First-principles data

Ba$_2$ZnIn(110) slab (Fm-3m), d$_{slab}$ = 11.6 Å
functional: AM05
electronic density of states near the Fermi level (within about 0.2 eV): 0.892 states/eV per atom

Mg$_2$HfO$_4$ (C2/m)
functional: LAK
calculated VBM–CBM gap: 4.49 eV

Mg$_3$BeC$_2$ (Pn-3m)
functional: PBEsol+D3(BJ)
remark: doubtful: it includes the strain energy of another functional's geometry
mixing energy relative to Mg$_2$C and Be$_2$C in the Fm-3m structure: 212.0 meV/atom

RhCo$_3$(0001) slab (P6$_3$/mmc), d$_{slab}$ = 6.1 Å
functional: HSE03
remark: doubtful: it includes the strain energy of another functional's geometry
E$_{surf}$: 1.19 J m⁻²